Compound  Symmetry  System  Theory  Remark  Binding energy of one added H atom [eV]  Volume that one added H atom takes up [Å³]  Change of the cell's net moment with one H atom added [μB]
AlB2-type MoB₂  -  hydrogen interstitial defect (Hᵢ)  r2SCAN meta-GGA  -  -1.39  10.7  0.00
Co₃Lu₂Si₅  P4/mnc  hydrogen interstitial defect (Hᵢ)  DFT (PBEsol)  -  -0.44  2.7  0.46
Tm2(CN2)3  C2/m  interstitial H  r2SCAN meta-GGA  4f moments left out  -1.79  0.9  0.00
Pd₁₁Zr₆  C2/m  hydrogen interstitial defect (Hᵢ)  r2SCAN meta-GGA  -  0.39  3.5  0.00
PbPd₂Ca₅  I4/mcm  hydrogen interstitial defect (Hᵢ)  r2SCAN meta-GGA  -  0.98  -5.3  0.00
PtZrLa  P4/nmm  hydrogen interstitial defect (Hᵢ)  r2SCAN meta-GGA  -  0.46  2.2  0.00
Ir₂SmSi₂  I4/mmm  hydrogen interstitial defect (Hᵢ)  r2SCAN meta-GGA  4f moments left out  -0.63  1.9  0.00
Y5Ni2Sn  I4/mcm  interstitial H  r2SCAN meta-GGA  -  1.18  -0.3  -0.73
Ni₂TiSi₂  I4/mmm  hydrogen interstitial defect (Hᵢ)  r2SCAN meta-GGA  -  -0.67  2.3  -0.71
ScCu2Si2  I4/mmm  interstitial H  r2SCAN meta-GGA  -  -0.97  2.3  0.00
Cu9Al4  P-43m  interstitial H  r2SCAN meta-GGA  -  -0.46  3.2  0.00
Ca5Pt2  C2/c  interstitial H  r2SCAN meta-GGA  -  0.73  -7.4  0.00
PtTaGe  Pnma  hydrogen interstitial defect (Hᵢ)  r2SCAN meta-GGA  -  -0.47  5.0  0.00
GaNiYb  Pnma  hydrogen interstitial defect (Hᵢ)  r2SCAN meta-GGA  -  0.35  2.5  0.00
ZnNiGd  P6̄2m  hydrogen interstitial defect (Hᵢ)  r2SCAN meta-GGA  -  0.50  3.8  0.18
PtMgTm  P6̄2m  hydrogen interstitial defect (Hᵢ)  r2SCAN meta-GGA  4f moments left out  0.27  2.9  0.00
YNi4As2  P42/mnm  interstitial H  r2SCAN meta-GGA  -  0.02  3.8  0.00
ordered Ta₀.₅Nb₀.₅C  P6₃/mmc  hydrogen interstitial defect (Hᵢ)  r2SCAN meta-GGA  -  -0.94  2.2  0.00
Re₂LuBC  Cmcm  hydrogen interstitial defect (Hᵢ)  DFT-LDA  -  -0.53  1.9  0.00
ordered Ta₀.₈Nb₀.₂C  I4/m  hydrogen interstitial defect (Hᵢ)  r2SCAN meta-GGA  -  -1.92  3.9  0.00
La2Ni3  Cmce  interstitial H  r2SCAN meta-GGA  -  0.50  2.7  0.00
Pd₂Nd₂Ca  R3̄  hydrogen interstitial defect (Hᵢ)  r2SCAN meta-GGA  4f moments left out  0.82  -3.0  0.00
VWSi4  F222  interstitial H  r2SCAN meta-GGA  -  -1.34  2.6  -0.42
NdRhSi3  I4mm  interstitial H  r2SCAN meta-GGA  4f moments left out  -0.60  4.4  0.00
DyCoSi3  I4mm  interstitial H  r2SCAN meta-GGA  4f moments left out  -0.64  2.9  0.00
Ir₃Sc₂Si₅  C2/c  hydrogen interstitial defect (Hᵢ)  r2SCAN meta-GGA  -  -0.38  4.5  0.00
Al₆YSr  P4/nmm  hydrogen interstitial defect (Hᵢ)  r2SCAN meta-GGA  -  0.46  -1.9  0.00
Al₆Ru  Cmcm  hydrogen interstitial defect (Hᵢ)  r2SCAN meta-GGA  -  -0.51  1.9  0.00
WReSiB  Cmcm  interstitial H  r2SCAN meta-GGA  -  -1.28  3.5  0.00
Al₄Th  I4/mmm  hydrogen interstitial defect (Hᵢ)  r2SCAN meta-GGA  -  -0.25  3.0  0.00
Pd₈Ra₃  P4̄m2  hydrogen interstitial defect (Hᵢ)  r2SCAN meta-GGA  -  0.75  7.0  0.00
RhThSi₃  I4mm  hydrogen interstitial defect (Hᵢ)  r2SCAN meta-GGA  -  -0.70  3.9  0.00